First-principles data

AbA BcB CaC AbA BcB CaC AbA polytype of 7-layer WS2, anion positions in capital letters, lowest atomic plane first
functional: HSE06 on r2SCAN+rVV10 geometries
remark: not checked against measurements
absolute Γ-point VBM position (referenced to the vacuum above): -5.603 eV
layer-resolved VBM weight (layer 1, numbered bottom to top): 0.00 %
layer-resolved VBM weight (layer 2, numbered bottom to top): 1 %
layer-resolved VBM weight (layer 3, numbered bottom to top): 4 %
layer-resolved VBM weight (layer 4, numbered bottom to top): 14 %
layer-resolved VBM weight (layer 5, numbered bottom to top): 32 %

SiCl adlayer on the Ni-terminated δ-Ni2Si(100) surface (lattice parameters b < a < c), 1.05 nm² surface supercell
functional: rev-vdW-DF2
remark: the surface itself rearranges; at best metastable in rev-vdW-DF2
work function at an adsorbate density of 12.4 nm⁻²: 5.53 eV
mean Bader partial charge summed over each adsorbate, at 12.4 adsorbates per square nanometer: 0.22 e

dissociation step *SiF3N(CH3)2 → *N(CH3)2 + *SiF3 on the (100) facet of CoSi terminated by both Co and Si
functional: rev-vdW-DF2
remark: not checked against measurements
reaction energy for separately adsorbed reactants and products: -0.66 eV

baddeleyite-type HfO2, silicon–carbon defect pair (SiHf–CO), charge +1, spin 1/2, on the O site with 4 Hf at a mean 2.20 Å, about C1 symmetry, nucleus: O with 3 Hf at 2.06 to 2.14 Å, 2.7 Å from the atom with the most spin
functional: HSE06
remark: this charge is never the stable one
¹⁷O A-tensor eigenvalue of smallest magnitude: -12.6 MHz
¹⁷O principal hyperfine coupling constant (middle by magnitude): -12.8 MHz
oxygen-17 hyperfine interaction tensor eigenvalue farthest from zero: -24.4 MHz
core contribution to the ¹⁷O Fermi contact term: 2.75 MHz

SiBr(ads) on Si-terminated MoSi2(112), tetragonal phase
functional: rev-vdW-DF2
remark: the surface itself rearranges
Bader charge on the adsorbate (net): -0.16 e
ΔΦ (after minus before adsorption) at one adsorbate per 1.24 nm²: 0.17 eV
harmonic ν_max of the adsorbate: 433 cm-1

(0001)-oriented wurtzite AlN between shorted (001)-oriented iridium electrodes, thickness = 8 cation planes, misfit strain applied to the fcc Ir electrodes, abrupt interfaces and a single domain assumed
functional: LDA on r2SCAN+rVV10 geometries
remark: the same calculation in r2SCAN+rVV10 missed its lab check; includes any change in the interface's bonding
switching-induced shift of the electron injection barrier (P away from minus toward the electrode): -0.47 eV

gas-phase reaction PMe2(iPr) → PMe2 + iPr
functional: ωB97M-V//PBE0-D3(BJ)
bond dissociation energy at 298 K (as an enthalpy): 290.9 kJ/mol
Gibbs free energy of reaction at 298 K and 1 bar: 231 kJ/mol
Gibbs free energy of reaction at 500 K and 1 bar: 191 kJ/mol
Gibbs free energy of reaction at 700 K and 1 bar: 151 kJ/mol

gas-phase reaction SnF3(OH) → SnF2(OH) + F
functional: ωB97M-V//PBE0-D3(BJ)
bond dissociation energy at 298 K (as an enthalpy): 450.7 kJ/mol
Gibbs free energy of reaction at 298 K and 1 bar: 408 kJ/mol
Gibbs free energy of reaction at 500 K and 1 bar: 379 kJ/mol
Gibbs free energy of reaction at 700 K and 1 bar: 349 kJ/mol

gas-phase reaction SnCl(OH)3 → Sn(OH)3 + Cl
functional: r2SCAN-D4//PBE0-D3(BJ)
bond dissociation energy at 298 K (as an enthalpy): 356.9 kJ/mol

cubic OsAl [Pm-3m, #221], V_Os–H complex
functional: r2SCAN+rVV10 on rescaled r2SCAN geometries
remark: not checked against measurements
log10 of the vacancy-to-host-atom ratio at which half of the hydrogen is trapped at 100 °C: -11.8
log10 of the vacancy-to-host-atom ratio at which half of the hydrogen is trapped at 400 °C: -6.7
log10 of the vacancy-to-host-atom ratio at which half of the hydrogen is trapped at 800 °C: -4.3

gas-phase electron-impact dissociative ionization e + S2F10 → SF5⁺ + SF5 + 2e, parent molecule: disulfur decafluoride
functional: ωB97M-V//ωB97X-D3(BJ)
remark: not checked against measurements
thermochemical onset at 0 K: 11.23 eV

4H-polytype SiC(000-1) covered by H, reaction CH3(g) + H* → CH4(g) (abstraction by a radical) at a surface C atom, surface cell area 0.98 nm²
functional: HSE06-D3(BJ)//r2SCAN+rVV10
remark: r2SCAN+rVV10 missed its lab check on barriers
forward reaction barrier from the adsorbed state: 0.31 eV
relative energy of the transition state (zero = separated reactants): 0.17 eV
Ea,rev (from adsorbed products): 0.63 eV
overall activation energy, largest rise from any state to a later one, with desorption included: 0.31 eV